Computed values

DFT (r2SCAN) predicts that InCuDy (space group P-62m, hexagonal) has a formation energy of -0.5 eV per atom.
DFT (r2SCAN) predicts that In2MgN2 (space group R-3m, rhombohedral) has a bulk modulus of 115 GPa.
r2SCAN+U gives a neutral missing Ni atom in NiMgGe2O6 (space group R3, rhombohedral) a change of the net moment by a vacancy of 0.00 μB.
DFT (r2SCAN) predicts that the SnCu2Se2S (13-1) surface (space group Cc, monoclinic) has a surface energy of 0.3 J/m².
DFT (r2SCAN) predicts that the D022 Pd3Ta (111) surface (space group I4/mmm, tetragonal) has a surface energy of 2.2 J/m².
r2SCAN+rVV10 gives GaMgAgTe3 (space group C2221, orthorhombic) a volume of 31 Å³ per atom.
DFT (r2SCAN) predicts that ZrFeGe2 (space group Cmce) has a volume of 16 Å³ per atom.
DFT (r2SCAN) gives the Cd7Be8MgGe16P32 (103) surface (space group I-4, tetragonal) (remark: may be polar) a surface energy of 0.9 J/m².
DFT (r2SCAN) predicts that the (101) surface of HfPdGe (space group Pnma) has a work function of 4.0 eV.
DFT (r2SCAN) predicts that CuHg2AlS4 (space group I-4) has a shear modulus of 24 GPa and a Young's modulus of 64 GPa.
DFT (r2SCAN) gives a neutral missing N atom in Ti6N5 (space group C2/m, monoclinic) a change of the net moment by a vacancy of 0.00 μB.
r2SCAN+rVV10 predicts that Al2InAu6 (space group I4/mmm, tetragonal) has a volume of 17 Å³ per atom.
r2SCAN+rVV10 predicts that a neutral missing Ga atom in GaInAu2 (space group P21/m, monoclinic) has a change of the net moment by a vacancy of 0.00 μB.
DFT (r2SCAN) gives Nd2CuIn3 (space group P3m1) (remark: 4f moments left out) a magnetic moment of 0.0 μB per atom.
r2SCAN+rVV10 gives Pd3PrCa2 (space group Cmmm, orthorhombic) (remark: 4f levels left out) a calculated band gap of 0.0 eV.
DFT (r2SCAN) predicts that NiCa (space group Cmcm, orthorhombic) has a volume of 22 Å³ per atom.